Computed values

compound, space group, case, theory, remark, result
ordered Hf1.5Zr1.5NbN4, No. 12, "neutral vacancy on the nitrogen sublattice (site 3 of 4), 48-site supercell", r²SCAN+SOC, -, D(E) averaged from about 0.4 eV below to about 0.4 eV above EF 0.329 states/eV per atom
GaFe2Sr3O9, No. 164, "neutral vacancy on the oxygen sublattice (next to 2 Fe), 45-site supercell", r²SCAN, -, D(E) averaged from about 0.4 eV below to about 0.4 eV above EF 0.117 states/eV per atom; spin polarisation in the vicinity of the Fermi level 83.69 %; total spin moment ms of the cell 23 μ_B; largest atomic spin magnetic moment 3.165 μ_B
In5Ti2, No. 127, "hafnium on the titanium site, site fraction 1/8", PBEsol, -, D(E) averaged from about 0.4 eV below to about 0.4 eV above EF 0.654 states/eV per atom
ZnAu4PdMg2, No. 123, "indium on the gold site, site fraction 1/16", r²SCAN+rVV10+SOC, doubtful, D(E) averaged from about 0.4 eV below to about 0.4 eV above EF 0.282 states/eV per atom